| Crystal | Space group | System | Functional | Calculated minimum direct energy gap [eV] |
|---|---|---|---|---|
| In5AlP6 | Cm | - | PBE0 | 2.361 |
| Hf3ZrSe8 | C2/m | - | PBE+D3(BJ) | 0.395 |
| ScGaN2 | P3m1 | 5 GPa | GW (G0W0@PBE) | 3.322 |
| cubic PbTiO3 | Pm-3m | started as Pm-3m | HSEsol | 2.701 |